First-principles data

- initially adsorbate-free Mo(110) slab with N added at an areal density of 4.8 nm⁻², recoil ejection of N from the surface, T = 0 K, cell area A = 0.84 nm², E_recoil = 7.613 eV, outward and ⊥ surface, outermost N bound to 3 substrate Mo atoms, single trajectory: r2SCAN molecular dynamics outward z-displacement of N at time 5.48 fs 0.53 angstrom, outward z-displacement of N at time 12.61 fs 1.06 angstrom, outward z-displacement of N at time 23.8 fs 1.57 angstrom, outward z-displacement of N at time 39.74 fs 2.08 angstrom, outward z-displacement of N at time 59.39 fs 2.53 angstrom